Relaxed structures from a DFT study of Rh(cod) adsorbed on Rh(100)

They can include metastable forms and reference structures, such as a clean host or a free molecule. Learned potentials proposed many of the starting structures, and made any amorphous part.

A slab (C8H12Rh81), relaxed in rev-vdW-DF2 with the first 48 atoms held:
101
Lattice="10.7803 0 0 0 10.7803 0 0 0 27.5" pbc="T T F"
Rh 0 0 6
Rh 2.695 0 6
Rh 5.39 0 6
Rh 8.085 0 6
Rh 0 2.695 6
Rh 2.695 2.695 6
Rh 5.39 2.695 6
Rh 8.085 2.695 6
Rh 0 5.39 6
Rh 2.695 5.39 6
Rh 5.39 5.39 6
Rh 8.085 5.39 6
Rh 0 8.085 6
Rh 2.695 8.085 6
Rh 5.39 8.085 6
Rh 8.085 8.085 6
Rh 1.347 1.347 7.906
Rh 4.043 1.347 7.906
Rh 6.738 1.347 7.906
Rh 9.433 1.347 7.906
Rh 1.347 4.043 7.906
Rh 4.043 4.043 7.906
Rh 6.738 4.043 7.906
Rh 9.433 4.043 7.906
Rh 1.347 6.738 7.906
Rh 4.043 6.738 7.906
Rh 6.738 6.738 7.906
Rh 9.433 6.738 7.906
Rh 1.347 9.433 7.906
Rh 4.043 9.433 7.906
Rh 6.738 9.433 7.906
Rh 9.433 9.433 7.906
Rh 0 0 9.811
Rh 2.695 0 9.811
Rh 5.39 0 9.811
Rh 8.085 0 9.811
Rh 0 2.695 9.811
Rh 2.695 2.695 9.811
Rh 5.39 2.695 9.811
Rh 8.085 2.695 9.811
Rh 0 5.39 9.811
Rh 2.695 5.39 9.811
Rh 5.39 5.39 9.811
Rh 8.085 5.39 9.811
Rh 0 8.085 9.811
Rh 2.695 8.085 9.811
Rh 5.39 8.085 9.811
Rh 8.085 8.085 9.811
Rh 1.343 1.35 11.723
Rh 4.041 1.349 11.727
Rh 6.731 1.348 11.727
Rh 9.432 1.336 11.728
Rh 1.352 4.038 11.721
Rh 6.736 4.044 11.733
Rh 9.438 4.032 11.72
Rh 4.051 4.055 11.739
Rh 1.353 6.735 11.722
Rh 9.439 6.731 11.726
Rh 4.056 6.751 11.746
Rh 1.341 9.434 11.723
Rh 4.043 9.433 11.741
Rh 9.421 9.417 11.748
Rh 6.746 6.738 11.758
Rh 6.731 9.43 11.751
Rh 2.68 0.01 13.546
Rh 8.088 2.68 13.547
Rh 8.122 5.346 13.537
Rh 2.675 5.384 13.549
Rh 2.673 8.086 13.546
Rh 0.007 0.002 13.554
Rh 5.339 0.024 13.574
Rh 8.099 0.037 13.591
Rh 0.004 2.694 13.554
Rh 2.693 2.694 13.555
Rh 5.384 2.688 13.551
Rh 0.009 5.385 13.55
Rh 5.379 5.351 13.608
Rh 0.018 8.077 13.552
Rh 8.143 8.092 13.632
Rh 5.343 8.043 13.681
H 7.762 6.956 15.248
H 5.706 5.882 15.414
Rh 6.793 9.559 15.35
C 5.636 7.04 15.525
C 6.993 7.548 15.873
H 3.41 9.019 15.865
H 3.636 6.721 16.235
H 4.751 0.07 16.539
C 4.524 7.299 16.541
C 4.09 8.769 16.706
C 5.144 9.848 16.755
C 7.533 7.538 17.31
H 8.608 7.767 17.252
C 6.376 9.783 17.439
H 4.842 6.876 17.512
H 3.466 8.847 17.619
H 7.453 6.514 17.726
H 6.851 10.74 17.691
C 6.842 8.568 18.225
H 5.983 8.116 18.745
H 7.545 8.886 19.008

A slab (C8H12Rh81), relaxed in rev-vdW-DF2 with the first 48 atoms held:
101
Lattice="10.7803 0 0 0 10.7803 0 0 0 27.5" pbc="T T F"
Rh 0 0 6
Rh 2.695 0 6
Rh 5.39 0 6
Rh 8.085 0 6
Rh 0 2.695 6
Rh 2.695 2.695 6
Rh 5.39 2.695 6
Rh 8.085 2.695 6
Rh 0 5.39 6
Rh 2.695 5.39 6
Rh 5.39 5.39 6
Rh 8.085 5.39 6
Rh 0 8.085 6
Rh 2.695 8.085 6
Rh 5.39 8.085 6
Rh 8.085 8.085 6
Rh 1.347 1.347 7.906
Rh 4.043 1.347 7.906
Rh 6.738 1.347 7.906
Rh 9.433 1.347 7.906
Rh 1.347 4.043 7.906
Rh 4.043 4.043 7.906
Rh 6.738 4.043 7.906
Rh 9.433 4.043 7.906
Rh 1.347 6.738 7.906
Rh 4.043 6.738 7.906
Rh 6.738 6.738 7.906
Rh 9.433 6.738 7.906
Rh 1.347 9.433 7.906
Rh 4.043 9.433 7.906
Rh 6.738 9.433 7.906
Rh 9.433 9.433 7.906
Rh 0 0 9.811
Rh 2.695 0 9.811
Rh 5.39 0 9.811
Rh 8.085 0 9.811
Rh 0 2.695 9.811
Rh 2.695 2.695 9.811
Rh 5.39 2.695 9.811
Rh 8.085 2.695 9.811
Rh 0 5.39 9.811
Rh 2.695 5.39 9.811
Rh 5.39 5.39 9.811
Rh 8.085 5.39 9.811
Rh 0 8.085 9.811
Rh 2.695 8.085 9.811
Rh 5.39 8.085 9.811
Rh 8.085 8.085 9.811
Rh 4.039 1.345 11.74
Rh 6.738 1.348 11.73
Rh 9.429 1.35 11.733
Rh 1.336 1.359 11.717
Rh 1.346 4.046 11.733
Rh 4.043 4.043 11.737
Rh 6.74 4.039 11.733
Rh 9.433 4.043 11.733
Rh 1.347 6.737 11.73
Rh 4.046 6.74 11.74
Rh 6.749 6.726 11.717
Rh 9.436 6.736 11.733
Rh 1.35 9.437 11.741
Rh 4.043 9.433 11.745
Rh 6.735 9.428 11.741
Rh 9.433 9.433 11.737
Rh 0.006 0.008 13.552
Rh 2.698 0.004 13.589
Rh 5.415 0.021 13.588
Rh 8.086 0 13.556
Rh 0.001 2.694 13.558
Rh 2.687 2.688 13.552
Rh 5.39 2.696 13.556
Rh 8.084 2.694 13.559
Rh 0.001 5.391 13.559
Rh 2.695 5.389 13.556
Rh 5.398 5.397 13.552
Rh 8.084 5.392 13.558
Rh -0.001 8.085 13.556
Rh 2.67 8.064 13.588
Rh 5.388 8.082 13.589
Rh 8.08 8.077 13.552
Rh 4.043 9.433 15.367
H 6.428 8.444 16.218
H 1.654 10.419 16.213
H 3.542 1.087 16.411
H 4.541 6.994 16.402
C 5.574 8.816 16.801
C 2.506 10.044 16.797
C 3.606 0.128 16.939
C 4.474 7.951 16.935
H 1.503 8.204 17.087
H 6.574 10.656 17.104
C 2.197 8.844 17.656
C 5.879 10.012 17.667
C 3.44 8.015 18.044
C 4.633 0.058 18.054
H 4.954 1.082 18.3
H 3.118 6.99 18.283
H 1.648 9.159 18.566
H 6.424 9.693 18.577
H 3.902 8.413 18.959
H 4.168 10.435 18.965

A slab (C8H12Rh81), relaxed in rev-vdW-DF2 with the first 48 atoms held:
101
Lattice="10.7803 0 0 0 10.7803 0 0 0 27.5" pbc="T T F"
Rh 0 0 6
Rh 2.695 0 6
Rh 5.39 0 6
Rh 8.085 0 6
Rh 0 2.695 6
Rh 2.695 2.695 6
Rh 5.39 2.695 6
Rh 8.085 2.695 6
Rh 0 5.39 6
Rh 2.695 5.39 6
Rh 5.39 5.39 6
Rh 8.085 5.39 6
Rh 0 8.085 6
Rh 2.695 8.085 6
Rh 5.39 8.085 6
Rh 8.085 8.085 6
Rh 1.347 1.347 7.906
Rh 4.043 1.347 7.906
Rh 6.738 1.347 7.906
Rh 9.433 1.347 7.906
Rh 1.347 4.043 7.906
Rh 4.043 4.043 7.906
Rh 6.738 4.043 7.906
Rh 9.433 4.043 7.906
Rh 1.347 6.738 7.906
Rh 4.043 6.738 7.906
Rh 6.738 6.738 7.906
Rh 9.433 6.738 7.906
Rh 1.347 9.433 7.906
Rh 4.043 9.433 7.906
Rh 6.738 9.433 7.906
Rh 9.433 9.433 7.906
Rh 0 0 9.811
Rh 2.695 0 9.811
Rh 5.39 0 9.811
Rh 8.085 0 9.811
Rh 0 2.695 9.811
Rh 2.695 2.695 9.811
Rh 5.39 2.695 9.811
Rh 8.085 2.695 9.811
Rh 0 5.39 9.811
Rh 2.695 5.39 9.811
Rh 5.39 5.39 9.811
Rh 8.085 5.39 9.811
Rh 0 8.085 9.811
Rh 2.695 8.085 9.811
Rh 5.39 8.085 9.811
Rh 8.085 8.085 9.811
Rh 1.347 1.347 11.745
Rh 6.738 1.348 11.737
Rh 9.435 1.343 11.74
Rh 4.041 1.351 11.74
Rh 1.352 4.04 11.741
Rh 6.741 4.045 11.734
Rh 9.432 4.043 11.73
Rh 4.054 4.054 11.717
Rh 1.347 6.738 11.737
Rh 4.045 6.741 11.733
Rh 6.738 6.737 11.733
Rh 9.431 6.734 11.733
Rh 1.344 9.436 11.741
Rh 4.042 9.433 11.73
Rh 6.734 9.431 11.733
Rh 9.421 9.421 11.717
Rh 5.392 0 13.556
Rh 10.775 0.004 13.589
Rh 2.696 2.695 13.588
Rh 5.383 2.703 13.552
Rh 8.084 2.695 13.556
Rh 10.76 2.716 13.587
Rh 0 5.391 13.556
Rh 2.703 5.385 13.552
Rh 5.389 5.389 13.558
Rh 8.086 5.389 13.559
Rh 2.696 8.084 13.555
Rh 5.389 8.086 13.559
Rh 8.086 8.086 13.558
Rh 10.773 8.092 13.552
Rh 2.721 10.756 13.588
Rh 8.091 10.772 13.553
Rh 1.352 1.342 15.369
H 0.533 9.649 16.151
H 3.809 1.941 16.326
H 2.239 3.738 16.279
H 9.779 0.67 16.493
C 1.946 2.842 16.843
C 0.888 10.496 16.754
C 2.88 1.791 16.89
H 2.789 9.582 16.92
C 10.755 0.76 16.985
H 0.071 3.724 17.274
C 2.142 10.219 17.546
C 0.778 3.042 17.775
C 2.923 0.707 17.951
H 3.974 0.43 18.126
C 0.042 1.737 18.143
H 1.897 9.618 18.445
H 9.796 1.987 18.452
H 1.111 3.566 18.693
H 2.547 1.106 18.904
H 0.516 1.255 19.01

A slab (C8H12Rh81), relaxed in rev-vdW-DF2 with the first 48 atoms held:
101
Lattice="10.7803 0 0 0 10.7803 0 0 0 27.5" pbc="T T F"
Rh 0 0 6
Rh 2.695 0 6
Rh 5.39 0 6
Rh 8.085 0 6
Rh 0 2.695 6
Rh 2.695 2.695 6
Rh 5.39 2.695 6
Rh 8.085 2.695 6
Rh 0 5.39 6
Rh 2.695 5.39 6
Rh 5.39 5.39 6
Rh 8.085 5.39 6
Rh 0 8.085 6
Rh 2.695 8.085 6
Rh 5.39 8.085 6
Rh 8.085 8.085 6
Rh 1.347 1.347 7.906
Rh 4.043 1.347 7.906
Rh 6.738 1.347 7.906
Rh 9.433 1.347 7.906
Rh 1.347 4.043 7.906
Rh 4.043 4.043 7.906
Rh 6.738 4.043 7.906
Rh 9.433 4.043 7.906
Rh 1.347 6.738 7.906
Rh 4.043 6.738 7.906
Rh 6.738 6.738 7.906
Rh 9.433 6.738 7.906
Rh 1.347 9.433 7.906
Rh 4.043 9.433 7.906
Rh 6.738 9.433 7.906
Rh 9.433 9.433 7.906
Rh 0 0 9.811
Rh 2.695 0 9.811
Rh 5.39 0 9.811
Rh 8.085 0 9.811
Rh 0 2.695 9.811
Rh 2.695 2.695 9.811
Rh 5.39 2.695 9.811
Rh 8.085 2.695 9.811
Rh 0 5.39 9.811
Rh 2.695 5.39 9.811
Rh 5.39 5.39 9.811
Rh 8.085 5.39 9.811
Rh 0 8.085 9.811
Rh 2.695 8.085 9.811
Rh 5.39 8.085 9.811
Rh 8.085 8.085 9.811
Rh 1.347 1.347 11.733
Rh 4.041 1.344 11.733
Rh 6.738 1.347 11.737
Rh 9.435 1.351 11.734
Rh 1.344 4.041 11.733
Rh 4.031 4.03 11.717
Rh 6.733 4.044 11.74
Rh 9.434 4.041 11.73
Rh 1.348 6.737 11.737
Rh 4.046 6.734 11.741
Rh 6.738 6.737 11.745
Rh 9.43 6.742 11.741
Rh 1.351 9.435 11.733
Rh 4.044 9.432 11.73
Rh 6.742 9.43 11.74
Rh 9.444 9.444 11.717
Rh 5.39 0.002 13.556
Rh -0.001 2.696 13.559
Rh 2.696 2.696 13.558
Rh 5.381 2.7 13.553
Rh 8.085 2.694 13.556
Rh 0.001 5.39 13.556
Rh 2.702 5.382 13.551
Rh 5.394 5.384 13.588
Rh 8.105 5.371 13.586
Rh 2.694 8.086 13.555
Rh 5.367 8.11 13.589
Rh 8.086 8.086 13.588
Rh 10.775 8.093 13.552
Rh -0.001 10.779 13.558
Rh 2.696 10.779 13.559
Rh 8.093 10.773 13.552
Rh 6.734 6.739 15.37
H 4.251 5.933 16.137
H 9.12 7.635 16.294
H 7.331 9.211 16.293
H 6.052 4.407 16.524
C 5.091 6.298 16.743
C 8.216 7.354 16.853
H 4.17 8.197 16.87
C 7.168 8.292 16.869
C 6.133 5.39 17.002
H 9.09 5.487 17.333
C 4.805 7.563 17.512
C 8.403 6.205 17.81
C 6.067 8.359 17.911
H 5.783 9.413 18.052
C 7.091 5.479 18.174
H 4.199 7.332 18.41
H 7.333 4.46 18.511
H 8.914 6.555 18.729
H 6.454 8.011 18.881
H 6.596 5.974 19.022

A slab (C8H12Rh81), relaxed in rev-vdW-DF2 with the first 48 atoms held:
101
Lattice="10.7803 0 0 0 10.7803 0 0 0 27.5" pbc="T T F"
Rh 0 0 6
Rh 2.695 0 6
Rh 5.39 0 6
Rh 8.085 0 6
Rh 0 2.695 6
Rh 2.695 2.695 6
Rh 5.39 2.695 6
Rh 8.085 2.695 6
Rh 0 5.39 6
Rh 2.695 5.39 6
Rh 5.39 5.39 6
Rh 8.085 5.39 6
Rh 0 8.085 6
Rh 2.695 8.085 6
Rh 5.39 8.085 6
Rh 8.085 8.085 6
Rh 1.347 1.347 7.906
Rh 4.043 1.347 7.906
Rh 6.738 1.347 7.906
Rh 9.433 1.347 7.906
Rh 1.347 4.043 7.906
Rh 4.043 4.043 7.906
Rh 6.738 4.043 7.906
Rh 9.433 4.043 7.906
Rh 1.347 6.738 7.906
Rh 4.043 6.738 7.906
Rh 6.738 6.738 7.906
Rh 9.433 6.738 7.906
Rh 1.347 9.433 7.906
Rh 4.043 9.433 7.906
Rh 6.738 9.433 7.906
Rh 9.433 9.433 7.906
Rh 0 0 9.811
Rh 2.695 0 9.811
Rh 5.39 0 9.811
Rh 8.085 0 9.811
Rh 0 2.695 9.811
Rh 2.695 2.695 9.811
Rh 5.39 2.695 9.811
Rh 8.085 2.695 9.811
Rh 0 5.39 9.811
Rh 2.695 5.39 9.811
Rh 5.39 5.39 9.811
Rh 8.085 5.39 9.811
Rh 0 8.085 9.811
Rh 2.695 8.085 9.811
Rh 5.39 8.085 9.811
Rh 8.085 8.085 9.811
Rh 1.347 1.347 11.745
Rh 4.039 1.344 11.741
Rh 6.737 1.347 11.737
Rh 9.435 1.352 11.74
Rh 1.344 4.04 11.74
Rh 4.041 4.042 11.731
Rh 6.734 4.045 11.733
Rh 9.421 4.054 11.717
Rh 1.347 6.738 11.737
Rh 4.044 6.734 11.733
Rh 6.738 6.738 11.733
Rh 9.431 6.741 11.734
Rh 1.352 9.434 11.741
Rh 4.054 9.421 11.717
Rh 6.741 9.431 11.733
Rh 9.432 9.431 11.73
Rh 8.084 0 13.556
Rh 2.718 2.721 13.589
Rh 5.391 2.696 13.555
Rh 8.09 2.703 13.552
Rh 10.778 2.695 13.587
Rh 2.695 5.392 13.555
Rh 5.389 5.388 13.559
Rh 8.086 5.388 13.558
Rh 10.772 5.383 13.552
Rh 0 8.084 13.556
Rh 2.704 8.09 13.553
Rh 5.389 8.086 13.558
Rh 8.086 8.086 13.559
Rh 2.69 10.774 13.59
Rh 5.383 10.773 13.552
Rh 10.761 10.762 13.586
Rh 1.349 1.35 15.372
H 3.846 0.583 16.135
H 9.739 2.229 16.299
H 0.725 3.828 16.265
H 2.061 9.825 16.559
C 3.006 0.948 16.742
H 3.904 2.861 16.832
C 10.649 1.968 16.856
C 0.905 2.919 16.852
C 1.976 0.034 17.024
H 9.805 0.095 17.367
C 3.282 2.229 17.488
C 10.482 0.83 17.832
C 2.013 3.017 17.884
H 2.284 4.076 18.005
C 1.027 0.132 18.202
H 3.897 2.02 18.385
H 0.803 9.897 18.562
H 9.967 1.186 18.746
H 1.637 2.681 18.863
H 1.52 0.653 19.035
